At the PBEsol level, Ga₃AlBAs₅ in Cm shows a bulk modulus of 78 GPa.